Within RPBE//r2SCAN+rVV10, the reaction Si2H6(g) + H* → SiH3* + SiH4(g) (exchange with a surface group; the molecule's Si atom gives one of its own H atoms to the leaving group, and takes the surface's) at a surface Si atom on H-passivated Si(111) (surface cell area 1.15 nm²) (remark: not checked against measurements) is found to have an adsorption energy of the reactant before it reacts (negative values mean binding) of 0.19 eV, a reaction energy ΔE, separated reactants → separated products of -0.07 eV, an energy of the adsorbed products relative to the separated reactants, before desorption of 0.02 eV and a desorption energy E_des (gaseous product) of -0.09 eV.

Within HSE06-D3(BJ)//r2SCAN+rVV10 with a CCSD(T) cluster correction, the etch step (*O)3SiH + HF(g) → (*O)3SiF + H2(g) (HF replacing H) on α-cristobalite SiO2(101) with 4.9 Si-H per nm² (1.63 nm² supercell) (remark: not checked against measurements) is found to have a ΔE_ads prior to reaction (< 0 when bound) of -0.23 eV, an overall reaction energy (isolated reactants to isolated products) of -1.44 eV, a reaction energy before product desorption (relative to isolated reactants) of -1.51 eV and a desorption energy E_des of the volatile product of 0.07 eV.

Within r2SCAN+rVV10, the reaction Si2H6(g) → SiH3* + SiH3* (dissociative adsorption; SiH3 goes to the Si atom and SiH3 to the Ge atom) at the two atoms of one dimer (bare Si and bare Ge) on otherwise hydrogen-covered silicon (001)-(2×1) surface (surface cell area 2.36 nm²) (remark: not checked against measurements) is found to have an adsorption energy of the reactant before it reacts (negative values mean binding) of -0.52 eV and an energy change on going from the separated reactants to the product of -2.41 eV.

The reaction O-H* + Ti(OiPr)4 → O-Ti(OiPr)3* + iPrOH (first ligand exchange) on amorphous HfO2 with 6.7 OH per nm² (1.19 nm² cell) was studied in rev-vdW-DF2//r2SCAN+rVV10 (remark: not checked against measurements; one patch of a glass that a learned potential made), where its adsorption energy of the reactant before it reacts (negative values mean binding) equals -2.10 eV, its reaction energy ΔE, separated reactants → separated products equals -0.88 eV, its energy of the separated products relative to the separated reactants, at the best site found equals -1.35 eV, its energy of the adsorbed products relative to the separated reactants, before desorption equals -1.92 eV and its desorption energy E_des (gaseous product) equals 1.04 eV.

Within ωB97M-V//r2SCAN+rVV10, the reaction BCl3(g) + H* → BCl2* + HCl(g) (exchange with a surface group; the two bonds swap partners) at a surface Ge atom on Ge(001)-(2×1):H (surface cell area 2.56 nm²) (remark: not checked against measurements) is found to have an adsorption energy of the reactant before it reacts (negative values mean binding) of -0.25 eV, a reaction energy ΔE, separated reactants → separated products of 0.48 eV, an energy of the adsorbed products relative to the separated reactants, before desorption of 0.27 eV and a desorption energy E_des (gaseous product) of 0.21 eV.

Within ωB97M-V//r2SCAN+rVV10 with a CCSD(T) cluster correction, the reaction SiHCl(g) + H* → SiH2Cl* (insertion in a surface bond) at a surface Si atom at a step's edge on H-terminated 4H-SiC(000-1) with bilayer steps (surface cell area 2.62 nm²) (remark: not checked against measurements) is found to have an adsorption energy of the reactant before it reacts (negative values mean binding) of -0.75 eV and an energy change on going from the separated reactants to the product of -2.00 eV.

Within RPBE//r2SCAN+rVV10, the reaction N-H* + Hf(NEtMe)4 → N-Hf(NEtMe)3* + HNEtMe (first ligand exchange) on β-Si₃N₄(0001) surface with 6.0 NH₂/nm² and 6.0 NH/nm² (surface cell area 1.50 nm²) (remark: not checked against measurements) is found to have an adsorption energy of the reactant before it reacts (negative values mean binding) of 0.64 eV, a reaction energy ΔE, separated reactants → separated products of 0.56 eV, an energy of the separated products relative to the separated reactants, at the best site found of 0.72 eV and an energy of the adsorbed products relative to the separated reactants, before desorption of 2.13 eV.